Q: What does r²SCAN give for NbNi2Pd in Pmmn, #59?
A: The states at the Fermi level per eV per atom of its element (Nb 4d) is 0.80, the states at the Fermi level per eV per atom of its element (Ni 3d) is 0.52 and the states at the Fermi level per eV per atom of its element (Pd 4d) is 0.31.

Q: What does r2SCAN+rVV10 give for Mn2Se3 in R-3m, #166?
A: The plasma frequency is 2.86 eV, the rms Fermi velocity is 5.35 ×10⁵ m/s, the resistivity times mean free path is 34.0 ×10⁻¹⁶ Ω m², the lowest plasma frequency is 2.03 eV, the highest plasma frequency is 3.20 eV and the resistivity times mean free path along best axis is 28.3 ×10⁻¹⁶ Ω m².

Q: What does r2SCAN+U give for F7Fe5O3 in C2, #5?
A: The mean Bader charge (Fe) is 1.84 e, the mean Bader charge (O) is -1.21 e and the mean Bader charge (F) is -0.79 e.

Q: What does r²SCAN give for Ti4Zn2O in Fd-3m?
A: The nearest neighbours (Ti–O) is 2.15 Å and the nearest neighbours (Ti–Zn) is 2.54 Å.

Task: estimate the r2SCAN+rVV10 result for Ag2CdI4 in I-42m, #121.
Answer: electron mass (in the ab plane) 0.26 m_e and electron mass (along c) 0.31 m_e

Task: estimate the r2SCAN+rVV10 result for AlBiSe5Sr2 in Cmc21, #36.
Answer: bulk over shear modulus 1.91, longitudinal sound speed 3.74 km/s, transverse sound speed 2.08 km/s, mean sound speed 2.31 km/s, Debye temperature 229 K and minimum lattice thermal conductivity 0.48 W/(m K)

Q: What does r²SCAN give for Hf5In6Ti in Immm, #71?
A: The volume is 21 Å³/atom.

Q: What does r²SCAN give for CrPZr in P4/nmm, #129?
A: The resistivity times mean free path along worst axis is 32.0 ×10⁻¹⁶ Ω m².

Q: What does r²SCAN give for HfRu2Zn in P4/mmm?
A: The wavelength (dip in reflectance) is 580 nm and the reflectance (dip in reflectance) is 33 %.

Experiment gives Na2O3S (P-3) a density of 2.63 g/cm³ (288 to 298 K).
Q: What does r²SCAN give for Na2O3S in P-3, #147?
A: The shear modulus is 23.1 GPa, the Young's modulus is 59.6 GPa, the Poisson ratio is 0.29, the density is 2.69 g/cm³, the hydrostatic bulk modulus is 45.1 GPa and the universal anisotropy index is 0.81.

Task: estimate the HSE06 result for C8H13N2O5P in Pc, #7.
Answer: calculated least direct gap 4.76 eV and calculated band gap with spin-orbit coupling 4.41 eV

Q: What does r²SCAN give for Cd2Si2As3P in C2?
A: The elastic constant (C46) is 1.4 GPa.

Q: What does r2SCAN shifted to the HSE06 gap give for O6SYb2 in C2/c, #15?
A: The onset of direct absorption at 1 per μm is 4.29 eV, the calculated onset above band gap is 0.01 eV, the onset of direct absorption at 10 per μm is 4.31 eV, the direct absorption at 589 nm is 0.00 per μm and the efficiency of an ideal solar cell 0.5 μm thick by direct absorption is 0.0 %.

Task: estimate the r2SCAN+rVV10 result for NpRbSe2 in R-3m, #166.
Answer: volume 32 Å³/atom

Q: What does r²SCAN give for K3Mo4O13F·3H2O in P-1, #2?
A: The hole mass (at 18° from c) is 31 m_e and the hole mass (at 20° from a) is 49 m_e.

Q: What does r²SCAN give for Ta2V in Cmcm, #63?
A: The interband ε2 (0.5 eV) is 64, the interband ε2 (0.75 eV) is 51, the interband ε2 (1 eV) is 47, the interband ε2 (1.25 eV) is 45, the interband ε2 (1.5 eV) is 42 and the interband ε2 (2 eV) is 36.

Q: What does r2SCAN+U give for F6NiSi in R-3, #148?
A: The other spins edge below the valence band top is 0.38 eV and the other spins edge above the conduction band bottom is 1.77 eV.

Q: What does r²SCAN give for Al4Gd4O11 in P1, #1?
A: The shear modulus is 112 GPa, the Young's modulus is 278 GPa, the Poisson ratio is 0.24, the density is 7.35 g/cm³, the hydrostatic bulk modulus is 176 GPa and the universal anisotropy index is 0.29.

Q: What does r²SCAN give for MoTa3 in P4/nmm, #129?
A: The states at the Fermi level per eV per atom of its element (Ta 5d) is 0.88 and the states at the Fermi level per eV per atom of its element (Mo 4d) is 1.07.

Task: estimate the GW (G0W0 from HSE06) result for O4PdZn2 in Imma, #74.
Answer: calculated band gap 2.2 eV

Q: What does r2SCAN+rVV10 give for I6InNpTl2 in R3, #146?
A: The magnetic moment is 0.4 μB/atom.

Q: What does HSE06 give for LiPuAsO in P4/nmm?
A: The calculated band gap is 0.0 eV.

Q: What does r²SCAN give for FeGaLa3S7 in P63, #173?
A: The electron effective mass is 6.90 m_e.

Q: What does r2SCAN shifted to the HSE06 gap give for La(SeO3)F in P21/m?
A: The refractive index at long wavelengths is 1.68, the electronic permittivity is 2.81, the refractive index at 589 nm is 1.70, the birefringence at long wavelengths is 0.162, the birefringence at 589 nm is 0.174 and the Abbe number is 43.